Calculations on monoclinic SnPbSi [C2/m, no. 12] (on the lattice of SnGeSi) with DFT (PBEsol) yield an electronic density of states near the Fermi level (within about 0.2 eV) of 0.551 states/eV per atom.
With MACE-MPA-0 (machine-learned potential), we obtain for monoclinic Co3Bi2Te2 [C2/m, no. 12] a Voigt–Reuss–Hill shear modulus of 14.79 GPa, a Young's modulus (Voigt–Reuss–Hill average) of 38.42 GPa, a Poisson's ratio (Hill) of 0.299, a polycrystalline P-wave velocity of 2.419 km s⁻¹, a transverse elastic wave velocity in the polycrystal of 1.296 km s⁻¹ and an elastic Debye temperature θD of 151.8 K.